Calculated properties

crystal, symmetry, case, functional, remark, result
"initially bare GaN(10-10), after adsorbing 12.2 Cl per nm²", -, "reaction Cl(g) → Cl(surface), 0.99 nm² cell", rev-vdW-DF2//r2SCAN+rVV10, "not checked against measurements; a rebuilt layer, which a real surface needn't reach", "cumulative average reaction energy up to this coverage, starting from zero -2.74 eV"
aqueous H₂O₂ oxidation of the Ge–H bond in the SiGe model cluster Ge(SiH₃)(OH)₂–H, -, "3 additional explicit water molecules, 1 M etchant, stepwise oxidation", ωB97M-V/C-PCM//B3LYP-D4, this method missed its lab check; ωB97M-V's barriers for Ge and SiGe are far above those from measured etch rates, "ΔG‡ at 25 °C (maximum rise in G from the reactants or any prior minimum) 147.3 kJ mol⁻¹; log₁₀(k_TST/s⁻¹) per bond (25 °C, [etchant] = 1 M) -13.0"
glassy Ga₂O₃, -, "O atom (bonded to 3 Ga; 3.23 Å from the defect) at an O vacancy holding one H (charge -1; as H on metal; the missing O was bonded to 3 Ga; nearest metals Ga at 1.4 Å, Ga at 1.5 Å, Ga at 2.6 Å, Ga at 2.8 Å and Ga at 3.4 Å)", DFT (r2SCAN), "not checked against measurements; a learned potential made the glass; the structure isn't a minimum in HSE06; metals trap two of the electrons; without the cell's charged background, about 0.2 eV higher per unit of positive charge; with the core hole its sign may differ", "O 1s XPS binding energy shift (initial-state approximation) referenced to the mean of all O sites in the defect-free film -0.30 eV; ΔEB(O 1s, initial state) with respect to the same site in the defect-free cell -0.43 eV"
reaction 5 Mo(N(CH3)2)4(g) + 3 SiH4(g) → Mo5Si3(s) + 16 HN(CH3)2(g) + 4 CH3NCH2(g), -, -, optB88-vdW//rev-vdW-DF2, "this method missed its lab check, putting depositions too far uphill", "electronic energy of reaction -4.89 eV; free energy of reaction, ΔGr, at 200 °C and a partial pressure of 1 bar for each gas -13.06 eV; free energy of reaction, ΔGr, at 300 °C and a partial pressure of 1 bar for each gas -14.89 eV; free energy of reaction, ΔGr, at 400 °C and a partial pressure of 1 bar for each gas -16.69 eV"
O₃ adsorbate on NH₂-modified α-cristobalite SiO₂(101) (NH₂: 4.9 nm⁻²), -, "adsorbed as the whole molecule, 0.61 per square nanometre", HSE06-D3//r2SCAN+rVV10, "not checked against measurements; the surface is metastable, as it has a lower form; at best metastable, as a reacted form is lower in r2SCAN+rVV10", E_ads (negative for stable adsorption) -0.17 eV
Al(CH₂CHCH₂)I₂* on Al-terminated NiAl(100), -, -, rev-vdW-DF2, this method missed its lab check on binding energies, harmonic Gibbs free energy of adsorption at 10 Pa and 200 °C -2.24 eV; harmonic Gibbs free energy of adsorption at 10 Pa and 300 °C -1.92 eV; harmonic Gibbs free energy of adsorption at 10 Pa and 400 °C -1.61 eV
amorphous In-Ga-Zn oxide (In:Ga:Zn = 2:3:1), -, "O atom (bonded to 2 In and 1 Ga at 1.86 to 2.14 Å), defect-free, quenched sample 6", DFT (r2SCAN), such values missed their lab check; a learned potential made the glass, ¹⁷O QCC (C_Q) 5.07 MHz; asymmetry ηQ of the quadrupole coupling tensor 0.42
diffusion of the pair of substitutional Mn and a vacancy on Al sites along the Σ3 (112)[1-10] symmetric tilt grain boundary in L12 Al3Sc, -, -, DFT (r2SCAN), not checked against measurements, "diffusion barrier along [11̄0] 1.45 eV; diffusion barrier along [111̄] 1.06 eV; minimum migration barrier over directions, relative to the bulk value -0.13 eV; migration barrier in the easiest direction minus the bulk's, plus the segregation energy -0.70 eV"
"gallium zinc oxide (amorphous, 2 Ga per 1 Zn)", -, H that isn't a hydroxyl's at an O vacancy holding one H (charge 0; with one electron trapped on metals), HSE06 on r2SCAN geometries, not checked against measurements; a learned potential made the glass; such forms are almost never the stable ones; some sites may ionize in a larger cell; some sites aren't minima in HSE06, "isotropic ¹H hyperfine coupling, mean over the 14 sites where it's bonded to 1 Ga and 1 Zn 49 MHz"
initial complex of WH(O)F₃ with BH₃ on the gas-phase ligand-exchange pathway to WH₂(O)F₂ + BH₂F, -, S = 0, PBE0-D3(BJ)//ωB97X-D3(BJ), not checked against measurements, relative enthalpy at 298 K (vs. separated reactants) -115.2 kJ mol⁻¹
fluorinated monoclinic HfO₂(1̄11) at a coverage of 18.3 F nm⁻², -, "one impact of a neutral 25 eV Xe atom, vertical incidence, aimed 0.1 Å from the highest Hf, line passing 0.54 Å from an F at z = +1.8 Å and 0.10 Å from an Hf at z = 0 (z up from the top), slab 0 K", r2SCAN molecular dynamics, "the total energy wasn't well conserved; one trajectory, not a mean", maximum recoil energy of any O target atom 0.54 eV; maximum recoil energy of any Hf target atom 6.24 eV; maximum recoil energy of any F target atom 7.47 eV
"wz-AlN containing Mg and Zr at overall cation-site fractions of 25% and 25%, with the dopants arranged in unbroken columns along [0001]", -, "Al₂₄Mg₁₂Zr₁₂N₄₈ cell relaxed to zero stress, spatially uniform P reversal passing through the layered hexagonal configuration", r2SCAN+rVV10, -, VTS per cation 22.99 Å³; (c/a)_TS 1.284; calculated E_gap (at the transition state) 1.98 eV
MgZnSe₂, P4̄m2, "Siᵢ center, ordered alloy, elemental reference states for all atomic chemical potentials", r2SCAN+rVV10 with HSE06 band edges, a lower state may be missing; not checked against measurements, formation energy (EF = Eg/2) 3.48 eV; lowest-formation-energy charge state at midgap 1 e
elemental Ni in bulk form, Fm-3m, etch reaction Ni(s) + 2 CO(g) → Ni(CO)2(g), rev-vdW-DF2//r2SCAN+rVV10, not checked against measurements, overall reaction energy per atom removed 0.05 eV
TaN, P6̄2m, "La_Ta center, lowest-energy inequivalent site, rich limits bounded by the elemental phases or spontaneous vacancy formation, competing compounds not considered", RPBE on r2SCAN geometries, not checked against measurements; may not be converged with the cell's size, "solution energy of La under Ta-rich conditions, relative to bulk La 1.77 eV; solution energy of La under N-rich conditions, relative to bulk La -0.20 eV"
"InGaZnO₄ (amorphous, 6.9 surface OH per nm²)", -, "N atom (in C12H33N4Zr; bonded to H, 2 C and Zr) of reacted Zr(NEtMe)4 (turned into C12H33N4Zr (with H from the slab, on Ga and O)), coverage = 0.43/nm2", PBEsol ΔSCF on r2SCAN+rVV10 geometries, "its lab check passed, but had no case like this; one small patch, and a learned potential made the glass; the surface is metastable, as it has a lower form; other products may be lower", BE(N 1s) relative to E_vac of the surface prior to adsorption (single-line experimental calibration) 404.36 eV